Computed values

Calculations on Bi2PS2 (space group C2/m, monoclinic) with r2SCAN yield a hole conductivity effective mass (directional harmonic mean) of 0.280 m_e and an optical transition energy (median) of 3.426 eV. Calculations on Au4CuIn (space group F-43m, cubic) with LDA yield a calculated band-gap energy of 0.00 eV. With PBEsol, we obtain for Hf2RuNiBi2 (space group I-42d, tetragonal) an enthalpy of formation of -0.39 eV atom⁻¹. Calculations on LaH2Br (space group R-3m, rhombohedral) (applied [11-20]–[0001] shear of +0.75%) with HSE06+D3 yield a calculated band-gap energy of 3.19 eV. With r2SCAN+rVV10, we obtain for SnGeS3 (space group P-31m, trigonal) an a of 6.389 Å, a unit-cell parameter c of 6.488 Å, a crystallographic density Dx of 4.163 g cm⁻³ and a mean nearest-neighbour (NN) spacing of 2.330 Å. When SnGeS3 (monoclinic, P21/c) is measured, the density is 3.879 g/cm³ (calculated from X-ray cell). With PBEsol, we obtain for FePtNiCu (space group I-4m2, tetragonal) (in the FePtPdCu lattice) a magnetic moment per atom of 1.00 μ_B/atom. Calculations on C42H24N16Se2 (space group P-1, triclinic) with LDA yield a N(E) within ~0.4 eV of EF of 0.078 states/eV per atom. Calculations on Ag8Cu (space group C2/m, monoclinic) ((100) biaxial strain, ε = +3%) with SG4 yield a N(E) within ~0.2 eV of EF of 0.267 states/eV per atom.